Computed values

monoclinic Ag₂HgSiOTe₃ in No. 8 | r2SCAN meta-GGA | ΔH_f: -0.39 eV per atom
tetragonal Y₂AsBi in No. 123 | DFT-LDA | mean atomic volume: 26.3 Å^3/atom
AmO2 in Fm-3m, +2.25% biaxial strain in the (001) plane | LDA+U | maximum local spin moment: 5.670 Bohr magnetons | strain energy: 12.89 meV atom⁻¹ | mean biaxial stress (tension positive): 7.436 GPa
triclinic C₁₂H₁₂Br₂Cl₂CuN₂ in No. 2, -1.5% equibiaxial strain in (001) | HSE06+D3 | maximum local spin moment: 0.585 Bohr magnetons